Q: What does r2SCAN meta-GGA give for Ca2 Li2 Mg1 O4 (space group R3̄m)?
A: The magnetic moment is 0.00 μB/atom.

Task: estimate the r²SCAN+U result for PdCrCl6 (space group C2).
Answer: site magnetic moment (max.) 2.71 μB, μ0M 0.00 T and FM stabilisation energy against the most favourable competing order -2 meV per magnetic atom

Task: estimate the r2SCAN meta-GGA result for Ca2 In1 Pd2 (space group P4/mbm).
Answer: ΔHf -0.71 eV/atom

Q: What does r²SCAN+U give for Bi2 Fe1 Mn1 O6 (space group P1)?
A: The cell volume per atom is 12.6 Å³ per atom.

Q: What does r2SCAN meta-GGA give for Al1 H3 K1 (space group R3̄m)?
A: The computed energy band gap is 3.54 eV.

Q: What does HSE06 hybrid DFT give for NaLi2AlF6 (space group I41/acd)?
A: The computed smallest valence-to-conduction band separation at the same k-point is 9.90 eV.

Task: estimate the r2SCAN meta-GGA result for Cs2 H6 Ru1 Te1 (space group Imm2).
Answer: volumetric mass density 4.18 g cm⁻³, energy above the lowest-energy combination of other phases 76 meV per atom and crystal binding energy relative to isolated atoms 2.69 eV/atom

Q: What does GGA-PBE give for Be2 Gd2 O5 (space group Cc)?
A: The volumetric mass density is 7.08 g cm⁻³, the energy above the lowest-energy combination of other phases is 74 meV per atom and the crystal binding energy relative to isolated atoms is 6.45 eV/atom.

Task: estimate the GGA-PBE result for Rh2 Te3 (space group Pbcn).
Answer: volumetric mass density 8.60 g cm⁻³, energy above the lowest-energy combination of other phases 5 meV per atom, crystal binding energy relative to isolated atoms 4.12 eV/atom and density of states at the Fermi level 0.33 per eV per atom

Task: estimate the r2SCAN meta-GGA result for beta-USi₂ (space group P6/mmm).
Answer: bulk modulus 106 GPa

Q: What does r²SCAN+rVV10 give for As1 Li1 Sr1 (space group Pnma)?
A: The volumetric mass density is 4.10 g cm⁻³, the energy above the lowest-energy combination of other phases is -68 meV per atom and the crystal binding energy relative to isolated atoms is 3.43 eV/atom.

Task: estimate the r2SCAN meta-GGA result for Al4 Th3 (space group Immm).
Answer: cell volume per atom 25.6 Å³ per atom